Calculated properties

* amorphous HfO2 with 6.7 OH per nm², reaction O-[C3H7Cl2Si]* + HfCl4 → O-HfCl3* + [C3H7Cl2Si]Cl* at a full inhibitor layer of trichloro(propyl)silane (bound by Si(nPr)Cl3 + H* → SiC3H7Cl2* + HCl; 2.5 per nm²), less one molecule per cell,, 1.19 nm² cell: HSE06-D3(BJ)//r²SCAN+rVV10 (remark: not checked against measurements; one patch of a glass that a learned potential made) reaction energy from the separated reactants to the adsorbed products -0.75 eV